Computed values

* pre-reactive complex for gas-phase ligand exchange between RuOF4 and AlCl3 to form RuOClF3 and AlCl2F, singlet: ωB97X-D3(BJ) r(Al–F) for the bond made in the reaction 1.87 angstrom, MBO of the Al–F bond that forms in the reaction 0.46
* isolated neutral Sn–Hf diatomic system, lowest-energy state found, zero impact parameter, as a function of c.m. collision energy: scalar-relativistic MP2 (remark: not checked against measurements; lacks spin-orbit coupling, which matters here) minimum internuclear distance at a collision energy of 1 eV 2.019 angstrom, minimum internuclear distance at a collision energy of 3 eV 1.932 angstrom, minimum internuclear distance at a collision energy of 10 eV 1.752 angstrom, minimum internuclear distance at a collision energy of 30 eV 1.522 angstrom, minimum internuclear distance at a collision energy of 100 eV 1.236 angstrom